DFT results

## KNO2 [Cm]
r2SCAN+rVV10 results
enthalpy of formation: -1.02 eV per atom
expt.: formation enthalpy -370.2 kJ/mol (monoclinic, 298 K)

## dreyerite (bismuth vanadate), temperature: 300
Boltzmann equation in PET-MAD, on a structure that the potential relaxed and DFT didn't results
relative coherence contribution to the lattice thermal conductivity at 300 K (BTE, machine-learned potential): 21 %
four-phonon scattering fraction for heat-carrying phonons at 300 K (BTE, MLIP): 17 %
Λ50 at 300 K (phonon BTE, MLIP): 4.8 nm

## CuI (copper(I) iodide) [P4/nmm]
HSE06+D3 results
calculated Eg^dir: 2.87 eV
ρ_calc: 6.37 g/cm3
energy above the convex hull of competing phases: 15 meV per atom
expt.: CuI (F-43m): band gap 2.95 eV (298 K); CuI (marshite, F-43m): density 5.68 g/cm³ (measured specific gravity)

## HgNH2Br [Pmma]
HSE06 results
calculated energy band gap: 3.30 eV

## ZrNaS2 [P-3m1]
r2SCAN results
ρ_calc: 3.69 g/cm3
energy above the convex hull of competing phases: 29 meV per atom
cohesive energy (E_coh): 4.89 eV per atom
DOS at the Fermi level: 0.39 per eV per atom

## RhH2 (rhodium dihydride) [R-3m]
r2SCAN results
magnetization M: 0.00 Bohr magnetons per atom

## 2H-MoSe2 [P63/mmc]
r2SCAN+D4 results
V/N: 21.0 Å³ per atom

## BaSr4CaO6 [P3m1]
HSE06 results
calculated energy band gap: 4.20 eV

## KGe (potassium germanide) [Cmcm]
r2SCAN results
ρ_calc: 2.81 g/cm3
cohesive energy (E_coh): 2.55 eV per atom
DOS at the Fermi level: 0.398 per eV per atom
expt.: KGe (cubic, P-43n): density 2.78 g/cm³

## CuAc2CsSeS3 [Cmcm]
HSE06 results
calculated energy band gap: 2.12 eV

## Th2CaS3 [I4/mmm]
r2SCAN+rVV10 results
V/N: 23.0 Å³ per atom

## NiRaS2 [Cmcm]
Boltzmann equation in r2SCAN+rVV10 results
Tr(κL)/3 at 300 K from DFT (r2SCAN) and the Boltzmann transport equation: 2.93 W/m·K